DFT results

bare (0001) face of ruthenium, tricarbonyl(trimethylenemethane)ruthenium adsorbed on a full inhibitor layer of (dimethylamino)trimethylsilane (bound by SiMe3(NMe2) → SiC5H14N* + ½ H2; 1.9 per nm²), surface cell area 1.57 nm²
functional: optB88-vdW//r2SCAN+rVV10
remark: not checked against measurements; it binds more strongly between the inhibitors
energy of molecular adsorption, with negative values meaning bound: -0.40 eV

bare W(110), trichloro(cyclopentadienyl)hafnium adsorbed on a full inhibitor layer of aniline (bound by aniline → C6H6N* + ½ H2; 2.0 per nm²), 1.48 nm² cell
functional: r2SCAN+rVV10
remark: not checked against measurements; the adsorbed precursor has a lower state, perhaps behind a barrier
energy of molecular adsorption, with negative values meaning bound: -1.10 eV

dried amorphous SiO2, with strained, exposed Si and 1.4 free OH per nm², tetrakis(ethylmethylamido)hafnium adsorbed, 1.45 nm² cell
functional: rev-vdW-DF2//r2SCAN+rVV10
remark: not checked against measurements; one patch of a glass that a learned potential made; the slab has a lower form
energy of molecular adsorption, with negative values meaning bound: -3.34 eV

amorphous Si3N4 film surface with NH2 and NH site densities of 4.3 and 4.3 nm⁻², respectively, (cyclopentadienyl)tris(dimethylamido)hafnium adsorbed on a full inhibitor layer of benzenethiol (bound by PhSH + NH2* → C6H5S* + NH3; 3.4 per nm²), surface cell area 1.16 nm²
functional: ωB97M-V//r2SCAN+rVV10
remark: not checked against measurements; one patch of a glass that a learned potential made; the slab has a lower form
energy of molecular adsorption, with negative values meaning bound: -0.88 eV

TiN(111), with a full layer of O in the places of the next N, and H on one O in three, butanethiol adsorbed, 0.93 nm² cell
functional: RPBE//r2SCAN+rVV10
remark: not checked against measurements
energy of molecular adsorption, with negative values meaning bound: 0.12 eV

a-TiO2 with an OH site density of 4.1 sites/nm², MoO2Cl2 adsorbed on a full inhibitor layer of bis(dimethylamino)dimethylsilane (bound by SiMe2(NMe2)2 + H* → SiC4H12N* + C2H7N; 2.0 per nm²), less one molecule per cell,, surface cell area 1.46 nm²
functional: optB88-vdW//r2SCAN+rVV10
remark: not checked against measurements; one patch of a glass that a learned potential made
energy of molecular adsorption, with negative values meaning bound: -1.04 eV

bare amorphous Al2O3, bis(ethylcyclopentadienyl)ruthenium adsorbed, 1.11 nm² cell
functional: HSE06-D3(BJ)//r2SCAN+rVV10
remark: not checked against measurements; includes a rearrangement of the surface; one patch of a glass that a learned potential made
energy of molecular adsorption, with negative values meaning bound: -1.77 eV

bare (111) face of copper, H2 adsorbed on a full inhibitor layer of 3-hexyne (bound by hexyne → C6H9* + ½ H2; 2.7 per nm²), surface cell area 1.48 nm²
functional: rev-vdW-DF2//r2SCAN+rVV10
remark: r2SCAN+rVV10 missed its lab check on layers' densities and losses
energy of molecular adsorption, with negative values meaning bound: -0.05 eV